Computed values

compound  system  functional  remark  transition-state energy relative to the separated reactants [eV]
α-cristobalite SiO2(101) surface with 4.9 single silanols/nm²  etch step (*O)2SiF2 + HCl(g) + NH3(g) → (*O)SiClF2 + *OH + NH3(g) (HCl breaking the Si-O back bond, with NH3 as the proton's relay; once the site has reacted with 1 HF), 1.63 nm² cell  r²SCAN+rVV10  this method missed its lab check on barriers; a higher saddle may lie on the way; the saddle covers only a later part of the step  -0.54